Calculated properties

[PBEsol] B2 CoGa (Pm-3m), Al substituting for Co, 1 in 16: substitution energy = 1.45 eV
[PBEsol] MgZr₃ (P4/mmm), Nb atom occupying a Zr lattice site (Nb_Zr) (next to 12 Zr), 1 in 27: substitution energy = 0.47 eV
[r²SCAN+rVV10] alpha-Bi₂Se₃, Pt atom occupying a Bi lattice site (Pt_Bi), 1 in 14: substitution energy = 1.55 eV
[LDA] PbO2 (Pnma), Al substituting for Pb, 1 in 8 (remark: doubtful: it includes the strain energy of another functional's geometry): substitution energy = -2.43 eV